With r2SCAN meta-GGA, we obtain for SrBi2ZrO6 (space group #146) (at p = 2 GPa) (remark: without LO-TO splitting) a highest zone-center phonon of 626 cm⁻¹.

With r2SCAN meta-GGA, we obtain for K2HfBr6 (space group C2/m) (on the lattice of Tl2HfBr6) (remark: without LO-TO splitting) a highest zone-center phonon of 204 cm⁻¹.